Computed values

r2SCAN gives a Sn substitutional on Zn in zinc-blende ZnS (charge 0, atom: S with 3 Zn at 2.30 to 2.32 Å and 1 Sn at 2.69 Å, 2.7 Å from the defect) a ground-state partial charge on sulfur from Bader analysis of -0.97 e and a S Bader charge variation ΔQ with respect to the perfect lattice of -0.03 e.
r2SCAN predicts that F on S's site next to Nb on Mo's site in 2H-MoS2 (P63/mmc) (2H polytype, at the measured lattice, charge 0, atom: S with 2 Mo at 2.41 to 2.42 Å and 1 Nb at 2.43 Å, 2.4 Å from the defect) has a ground-state partial charge on sulfur from Bader analysis of -0.71 e and a S Bader charge variation ΔQ with respect to the perfect lattice of -0.08 e.